Computed values

formula & space group & system & theory & remark & formation energy [eV per atom] & lab value \\
\hline
rhombohedral Cu$_2$ZrWO$_6$ & No. 148 & - & PBEsol & - & -1.97 & - \\
4H-SiC & - & initial space group P63mc & PBEsol & doubtful: it includes the strain energy of another functional's geometry & -0.27 & formation enthalpy -66.6 kJ/mol, or -0.345 eV/atom (4H) \\
hexagonal InAsS$_2$ & No. 187 & - & PET-MAD-S 1.6 (machine-learned potential) & - & 0.04 & - \\
rhombohedral Zr$_2$Ti$_4$NbN$_7$ & No. 166 & - & LDA & doubtful: it includes the strain energy of another functional's geometry & -2.25 & - \\
tetragonal Ca$_2$Fe$_2$GeO$_7$ & No. 113 & - & PBE+U & - & -2.38 & - \\
WNiGe & P4/nmm & - & TPSS & doubtful: it includes the strain energy of another functional's geometry & -0.01 & - \\
rhombohedral MgCdSSe & No. 160 & - & rSCAN & doubtful: it includes the strain energy of another functional's geometry & -1.09 & - \\
monoclinic Fe$_4$CoPd & No. 6 & - & LDA & doubtful: it includes the strain energy of another functional's geometry & 0.10 & - \\
trigonal PtPdTe$_2$Se$_2$ & No. 156 & - & PET-MAD-S 1.6 (machine-learned potential) & - & -0.39 & - \\
monoclinic TaNb & No. 11 & - & PBEsol & - & 0.00 & - \\
Pb3ZrNb2O9 & Pmm2 & - & vdW-DF & doubtful: it includes the strain energy of another functional's geometry & -2.36 & - \\
cubic Zn$_4$TeO$_7$ & No. 216 & - & MACE-MPA-0 (machine-learned potential) & - & -1.36 & - \\
rhombohedral GaBAsSb & No. 160 & - & PBE & - & 0.06 & - \\
alpha-Ge$_3$N$_4$ & - & - & MACE-MPA-0 (machine-learned potential) & - & -0.11 & Ge3N4 (phase not stated): formation enthalpy -61.9 kJ/mol (298 K) \\
trigonal In$_6$As$_5$N & No. 157 & - & LDA & - & -0.16 & - \\
monoclinic Na$_2$LiSc$_3$S$_6$ & No. 10 & - & PBE & - & -1.57 & - \\